Within ωB97X-D3(BJ), gaseous NiCl2(NMe3) (name: dichloro(trimethylamine)nickel) is found to have a zero-point energy of 3.450 eV.